Crystal & Symmetry & Case & Functional & Result \\
\hline
ordered Ta$_{0.8}$Nb$_{0.2}$ & P$\bar{1}$ & - & AM05 & DOS near E$_F$ (about ±0.4 eV) 1.369 states/eV per atom \\
PdO$_2$ (palladium dioxide) & R$\bar{3}$m & - & optPBE-vdW & second-order elastic constant C$_{33}$ 42.24 GPa; second-order elastic constant C$_{44}$ 9.59 GPa; Hill-averaged Poisson ratio 0.268 \\
ScCo$_4$Zn & F$\bar{4}$3m & +4.5% uniaxial strain along [111] & PET-OMat-S (machine-learned potential) & cell volume per atom 13.2 Å³ per atom \\
Zn$_7$Se$_4$S$_2$Te & Cm & - & PBEsol+D3(BJ) & harmonic mean of the directional hole effective masses 0.323 m_0 \\
Zr$_2$CrIr & Cmmm & - & PBEsol+DMFT & largest paramagnetic-state d-shell local moment at long times 1.233 μ_B; max. d-shell μ$_{inst}$ 2.343 μ_B; quasiparticle mass enhancement 1.883 \\
ordered Ba$_{0.8}$Ca$_{0.2}$O & I4/m & - & PBEsol & E$_{form}$ -2.64 eV atom⁻¹ \\
Ag$_2$Ga$_2$TeS$_3$ & C2 & - & PET-OMAD-S+D3(BJ) (machine-learned potential) & cell volume per atom 22.1 Å³ per atom \\
MnFePtAl & F$\bar{4}$3m & - & WC & E$_{form}$ -0.41 eV atom⁻¹ \\
CdZrZnSn & Pmmm & - & r2SCAN+D3(BJ)-ATM & cell volume per atom 19.6 Å³ per atom \\
BaCu2SnS3Se & P1 & - & PET-MAD-S 1.6 (machine-learned potential) & cell volume per atom 24.9 Å³ per atom \\
Ba3SrGe2Se8 & Pm & - & HSE06 & calculated smallest valence-to-conduction band gap at the same k-point 2.492 eV \\
CuO (cupric oxide) & P4$_2$/mmc & -0.8% uniaxial strain along [100] & r²SCAN & calculated bandgap 0.00 eV \\
LaAlSb2S6 & R3m & - & LDA & cell volume per atom 22.7 Å³ per atom \\
ordered K$_2$Se$_{0.5}$Te$_{0.5}$ & R$\bar{3}$m & on the lattice of Rb4SeTe & DD-r2SCANH & calculated smallest valence-to-conduction band gap at the same k-point 3.508 eV \\
Ti$_3$Pt$_2$Ga & P4/mmm & - & optB88-vdW & E$_{form}$ -0.77 eV atom⁻¹ \\
ordered In$_{0.5}$Ga$_{0.5}$Te & P4/mmm & at 3 GPa & HSEsol & calculated bandgap 0.00 eV \\